Simulation summary

(0 0 1)-oriented SnAgYTe<sub>3</sub> surface (space group P2<sub>1</sub>/m), 9.4 Å film / DFT (LDA) / calculated bandgap energy: 1.03 eV
ordered Hf<sub>0.25</sub>Ti<sub>0.75</sub>N (space group I4/mmm), neutral Ti-on-Hf antisite defect (Ti<sub>Hf</sub>), 32-atom cell, from the pure elements / MACE-MPA-0 (machine-learned potential) / formation energy: 0.08 eV
(1 1 0)-oriented B2 RuV surface, 12.6 Å film / hybrid DFT (HSE06) / calculated bandgap energy: 0.00 eV; vs measured: bulk RuV (CsCl type, Pm-3m): band gap = 0 eV (a metal, no gap)
Co6HfZr2Si6 (space group I4/mmm), Bi substituting for Si (site 1 of 3), 8.33% Bi / AM05 / near-Fermi-level density of states (DOS, window half-width ≈ 0.4 eV): 0.637 states/eV per atom
(0 1 0)-oriented GaCoZr<sub>2</sub> surface (space group P2<sub>1</sub>/m), 3.7 Å film / PET-OMat-S (machine-learned potential) / γ<sub>surf</sub>: 1.62 J/m2
ZrNb2C3 (space group Immm), neutral N interstitial, 30-atom cell, from the pure elements / DFT-PBEsol / formation energy: 3.05 eV
(1 0 0)-oriented SnSe<sub>3</sub> surface (space group P2<sub>1</sub>/m), 11.2 Å film / DFT-PBEsol / ionization potential (IP): 4.72 eV
MnAgLi<sub>2</sub>Cl<sub>6</sub> (space group P1), Se at the Cl position (Se<sub>Cl</sub>) (site 5 of 6), 5.56% Se / DFT-PBEsol / total spin moment per cell: 11 μ_B / highest spin moment of any atom: 3.612 μ_B
La5NiTe2 (space group Pbam), (100) surface, 8.1 Å film / hybrid DFT (HSE06) / near-Fermi-level density of states (DOS, window half-width ≈ 0.2 eV): 1.058 states/eV per atom
Cr<sub>3</sub>Nb<sub>3</sub>Ta (space group P6mm) / PET-OMat-S (machine-learned potential) / arithmetic mean of the Voigt and Reuss shear moduli: 77.21 GPa / Young's modulus E in the Hill approximation: 206.5 GPa / highest Γ-point phonon frequency of the simulation cell: 311.3 cm⁻¹ / ΔE<sub>mix</sub> vs. P6/mmm Ta<sub>4</sub>Cr<sub>3</sub> and P6/mmm Nb<sub>4</sub>Cr<sub>3</sub>: 2.679 meV per atom / ν<sub>VRH</sub>: 0.337 / aggregate compressional wave velocity V<sub>P</sub>: 5.798 km s⁻¹
(1 0 0)-oriented AlRh<sub>2</sub>Mg<sub>2</sub> surface (space group P4/mbm), 12.6 Å film / DFT (r2SCAN) / E<sub>vac</sub> − E<sub>F</sub>: 3.62 eV
Ca2MnBr6 (space group C2/m) / DFT (LDA) / highest spin moment of any atom: 4.321 μ_B
GaIn<sub>6</sub>N<sub>2</sub>As<sub>5</sub> (space group R3m), neutral Ga self-interstitial (Ga<sub>i</sub>), 42-atom cell, from the pure elements / DFT-PBEsol / formation energy: -0.27 eV
(1 1 0)-oriented IrMnTaTi surface (space group F-43m), 6.5 Å film / rMS-RPBEl / E<sub>vac</sub> − E<sub>F</sub>: 4.36 eV
GaRbCs<sub>2</sub>F<sub>6</sub> (space group Fm-3m) / hybrid DFT (HSE06) / calculated lowest direct bandgap: 8.323 eV
ZnTe<sub>2</sub>V<sub>2</sub>O<sub>10</sub> (space group P-1), neutral Te vacancy defect (Va<sub>Te</sub>), 30-atom cell, from the pure elements / rev-vdW-DF2 (remark: doubtful: it includes the strain energy of another functional's geometry) / formation energy: 6.14 eV